GaIn₂Ba (Amm2, No. 38) by r²SCAN+SOC (remark: doubtful: it includes the strain energy of another functional's geometry) → formation energy -0.44 eV/atom
Bi4Se7S (Cm) by r²SCAN+D3(BJ) → formation energy -0.35 eV/atom
Sr2PdGa10 (I4/mmm) by SG4 (remark: doubtful: it includes the strain energy of another functional's geometry) → formation energy -0.47 eV/atom
η-AuSn4 (Ccce) by BLYP (remark: doubtful: it includes the strain energy of another functional's geometry) → formation energy 0.12 eV/atom; vs experiment: AuSn4 (phase not stated): formation enthalpy -9.25 kcal/mol (298.15 K)
PdSi₃P₂ (P1, No. 1) by WC (remark: doubtful: it includes the strain energy of another functional's geometry) → formation energy -0.32 eV/atom
TiPo (P6₃/mmc, No. 194) by r²SCAN+D3(BJ)+SOC (remark: doubtful: it includes the strain energy of another functional's geometry) → formation energy -0.13 eV/atom
dihafnium selenide (Hf₂Se) (P6₃/mmc, No. 194) by DFT (PBEsol) → formation energy -0.86 eV/atom
Ti2BrCl3I2 (Pm) by N12 (remark: doubtful: it includes the strain energy of another functional's geometry) → formation energy -1.23 eV/atom
Mo₂BaF₈ (Immm, No. 71) by WC (remark: not the ground state; doubtful: it includes the strain energy of another functional's geometry) → formation energy -2.69 eV/atom
ScY₃La₂Te₆ (C2/m, No. 12) by DFT (PBEsol) → formation energy -1.40 eV/atom
SnZrHf₂S₈ (Pm, No. 6), nanosheet, 1-layer slab by r²SCAN+rVV10 (remark: doubtful: it includes the strain energy of another functional's geometry) → formation energy -1.46 eV/atom
Zn₂AuPt₃ (P4/mmm, No. 123) by r2SCAN meta-GGA → formation energy -0.42 eV/atom